1. Cl-terminated α-cristobalite SiO2(101) (4.9 Cl nm⁻²), etch step (*O)SiCl3 + Cl2(g) → *OCl + SiCl4(g) (Cl2 breaking the last Si-O back bond; once the site has reacted with 2 HCl), 1.63 nm² cell: RPBE//r2SCAN+rVV10 (remark: not checked against measurements) adsorption energy ΔE_ads of the unreacted species (more negative = more strongly bound) 0.13 eV, overall reaction energy (isolated reactants to isolated products) 0.58 eV, reaction energy from separated reactants to adsorbed products 0.71 eV, desorption energy of the gas-phase product -0.13 eV